| formula | space group | system | theory | remark | result |
|---|---|---|---|---|---|
| Rb4SeTe | R-3m | - | PET-OMat-S+D3(BJ) (machine-learned potential) | - | formation energy -1.03 eV/atom |
| NbMoNi<sub>4</sub>Si<sub>6</sub> | Pm | - | DFT-LDA | - | density of states within about 0.4 eV of the Fermi level 0.391 states/eV per atom |
| CaPdAs<sub>2</sub>O<sub>6</sub> | R3 | - | GGA-PBEsol | without LO-TO splitting | highest zone-center phonon 745 cm-1 |
| Cd<sub>2</sub>HgZnTe<sub>4</sub> | P3m1 | shear strain of +6.75% between the [0001] and [11-20] directions | HSE | without LO-TO splitting | highest zone-center phonon 176 cm-1 |
| CdInAsS | R3m | - | SOGGA11-X | - | calculated smallest direct gap 2.494 eV |
| Al<sub>2</sub>SiTe | I-42d | shear strain of +2.25% between the [001] and [100] directions | PET-OMat-S (machine-learned potential) | - | lowest optical phonon at the zone centre (negative if imaginary) 73.21 cm⁻¹ |
| PdNi<sub>5</sub> | P-6m2 | - | EAM (force field) | - | lowest optical phonon at the zone centre (negative if imaginary) 53.10 cm⁻¹ |
| Mo<sub>3</sub>RhAl<sub>4</sub> | Cmmm | - | DFT-LDA | - | volume 14.3 Å³/atom |
| Cs<sub>2</sub>ThSnS<sub>4</sub> | P2/m | - | HSE | - | calculated smallest direct gap 2.283 eV |
| Sc3Sn | P63/mmc | - | r²SCAN | - | density 4.618 g/cm³; mean distance to the nearest neighbour 3.142 Å; lattice constant a 6.417 Å; lattice constant c 5.113 Å; mean distance from the Sc site to its 12 nearest neighbours 3.186 Å |
| NbSiC<sub>2</sub> | R3m | - | r²SCAN | - | resistivity times mean free path, ρλ (in the basal plane) 15.35 10⁻¹⁶ Ω m²; resistivity times mean free path, ρλ (along c) 13.08 10⁻¹⁶ Ω m² |
| Ca<sub>2</sub>AuCuP<sub>2</sub> | P-6m2 | - | DFT-LDA | doubtful: it includes the strain energy of another functional's geometry | formation energy -0.92 eV/atom |
| IrPdSi2 | Pmc21 | - | r2SCAN+rVV10 | - | density of states within about 0.2 eV of the Fermi level 0.195 states/eV per atom |
| Na<sub>4</sub>H<sub>4</sub>TeS<sub>3</sub> | Cm | - | BLYP+D3 | - | calculated smallest direct gap 0.634 eV |
| Zr2HfC2N | P-3m1 | on the lattice of Zr2NbC2N | LDA (VWN) | - | density of states within about 0.2 eV of the Fermi level 0.175 states/eV per atom |
| Mg2KInS4 | I-42m | - | TASK | - | electron effective mass 0.42 m_e |